An In atom (bonded to 5 O; 3.15 Å from the defect) at an O vacancy holding two H (charge 0; as two H on metals; the missing O was bonded to 3 In and 1 Zn; nearest metals In at 2.0 Å, In at 2.1 Å, Zn at 2.5 Å, In at 2.6 Å and Zn at 3.2 Å) in amorphous mixed oxide of indium, gallium and zinc in the atomic proportions 2:1:3 was studied in r2SCAN (remark: not checked against measurements; a learned potential made the glass; with the core hole its sign may differ), where its initial-state ΔBE(In 1s) vs. the In mean in the defect-free film equals 0.39 eV and its initial-state contribution to the In 1s binding energy shift, referenced to the same atom with no defect present equals 0.15 eV.